First-principles data

KAg4I5 (P3m1)
functional: HSEsol
computed energy band gap: 2.02 eV

low kalsilite (KAlSiO₄)
functional: HSE06
computed energy band gap: 6.35 eV

CsAuO2 (Pmmm)
functional: r2SCAN
computed energy band gap: 1.26 eV

hcp iron monohydride
functional: r2SCAN
computed energy band gap: 0.00 eV

Ba2SnTe3 (P-3m1)
functional: HSE06
computed energy band gap: 1.91 eV

Rb₂PdI₅Br (I4mm)
functional: HSE06
computed energy band gap: 0.33 eV

Rb₂KAuSe₂ (R3m)
functional: r2SCAN+rVV10
computed energy band gap: 2.25 eV

rock-salt magnesium sulfide
functional: GW (G0W0 from r2SCAN)
computed energy band gap: 4.86 eV

Pb2PdI6 (P21/c)
functional: HSE06
computed energy band gap: 1.68 eV

N2S3O (Cc)
functional: HSE06
computed energy band gap: 3.07 eV

magnesium hexafluorozirconate (Fm3̄m)
functional: HSE06
computed energy band gap: 9.18 eV

elpasolite Cs₂NaLaF₆
functional: DD-r2SCANH with spin-orbit coupling
computed energy band gap: 11.87 eV